{"compound": "Si", "space_group": "Fd-3m", "system": "interstitial Li at the Frank partial of interstitial type, Burgers vector 1/3⟨111⟩, line along ⟨110⟩, fault plane (111), core structure: 5/7 ring, with every atom fourfold, one defect per 15.4 Å of line", "method": "DFT-r2SCAN", "remark": "this method missed its lab check", "defect–dislocation binding energy at EF = EV + 0.16 eV, positive for attraction [eV]": 0.30, "defect–dislocation binding energy at EF = EV + 0.42 eV, positive for attraction [eV]": 0.30}
{"compound": "•N≡Ga3 dangling bond with an added F, near the interface of Si₃N₄ on polar-face GaN", "system": "depth 1.1 Å in the GaN, N-polar (0001̄) face against Si₃N₄, interface 2", "method": "DFT-r2SCAN", "remark": "one site in one model; the site was built around H, so may be tight; a lower structure may be missing; the passivant doesn't stay bonded at the defect; the defect moves or rebonds away from this site; its depth differs with its charge; not checked against measurements", "reaction energy ΔE of passivation by atom exchange with F₂ molecules, for a Fermi level in the middle of the GaN band gap (ΔE < 0 if exothermic) [eV]": -2.51, "ΔE_pass for HF → 1/2 H₂ passivation (exothermic < 0), EF at midgap of GaN [eV]": 0.30}
{"compound": "β-Si3N4(0001) with 6.0 OH and 6.0 NH per nm²", "system": "etch step (*N)Si(OH)3 + H2O(g) + H2O(g) → *NH + H2O(g) + Si(OH)4(g) (H2O breaking the last Si-N back bond, with a second H2O as the proton's relay; once the site has reacted with 2 H2O), 1.50 nm² cell", "method": "r2SCAN+rVV10", "remark": "the reference surface relaxed to a lower form; the surface is metastable, as it has a lower form", "change in zero-point energy from the adsorbed reactant to the transition state [eV]": -0.08, "vibrational zero-point correction to the saddle-point energy relative to the infinitely separated reactants [eV]": 0.14, "zero-point vibrational energy (ZPVE) correction to the coadsorption energy of the two unreacted molecules [eV]": 0.22, "vibrational zero-point energy of the separated products relative to that of the separated reactants [eV]": 0.02}
{"compound": "InGaZnO4 (R3m) with Re on 11.1% of the Ga sites (1.4×10²¹ cm⁻³)", "system": "crystal with Ga and Zn in separate layers, periodic array of neutral dopants, at the undoped r2SCAN lattice, site symmetry m, no spin-orbit coupling", "method": "DFT-r2SCAN", "remark": "not checked against measurements; another form is close in energy, and other methods may prefer it", "calculated mean energy of the majority-spin Re d level in the gap above the valence band edge [eV]": 1.45, "calculated bottom of the Re d level in the majority-spin channel within the bandgap, relative to the valence band maximum [eV]": 1.21, "calculated top of the majority-spin-channel Re d defect band in the gap, referenced to the VBM [eV]": 1.63, "occupation of the Re d level in the gap, majority spin [%]": 100, "share on Re of the majority-spin Re d level in the gap [%]": 65}
{"compound": "the gas-phase abstraction Rh(EtCp)(CO)2 + OH → Rh(cyclo[C(CHCH3)CHCHCHCH])(CO)2 + H2O", "method": "ωB97X-D3(BJ)", "reacting C-H bond length in reactant 1 [Å]": 1.10, "first-reactant Mayer bond order for the C–H bond that undergoes reaction": 0.94, "q_Hirshfeld(Rh) in the first reactant [e]": 0.21, "Hirshfeld atomic charge of the carbon at the reaction centre in the first reactant [e]": -0.07}
{"compound": "OSG network (SiCOH) of composition Si₂₂C₂₂O₃₃H₆₆ with as many CH3 groups as silicon atoms", "system": "reaction Si-CH3 + H2S → Si-SH + CH4 of one molecule with one Si-CH3 bond, reacting bond Si–C, d = 1.84 Å, one site picked for a low TS, attacked Si: 3 O, 1 C neighbours, leaving C: 3 H, 1 Si neighbours at 111°, 111°, 112° to the bond, molecule not yet present", "method": "r2SCAN+rVV10", "remark": "the glass is a bond-switching model", "Bader charge on the attacked Si atom [e]": 3.14, "Bader charge on the leaving C atom [e]": -0.73}
{"compound": "beta-Ga₂O₃", "system": "defect pair of Ga-site Zn and Ga-site Hf (ZnGa–HfGa), charge +1, spin 1/2, on the Ga site with 4 O at a mean 1.84 Å and the Ga site with 6 O at a mean 2.00 Å, about C1 symmetry, nucleus: Ga with 4 O at 1.83 to 1.88 Å, 3.26 Å from the atom with the most spin", "method": "PBEsol on HSE06 geometries", "remark": "the isotropic part lacks core polarization", "isotropic hf interaction constant a of ⁶⁹Ga [MHz]": -30.2, "Ga-69 dipolar hyperfine constant A_dip (A∥ = A_iso + 2A_dip) [MHz]": 0.80}
{"compound": "GaN(0001), with NH2 on three in four of the top Ga atoms and NH3 on the rest, after replacing 1.0 NH2 per nm² by Br", "system": "1.05 nm² cell", "method": "r2SCAN+rVV10", "remark": "the polar slab has an unscreened field", "broken backbonds per supercell": 0}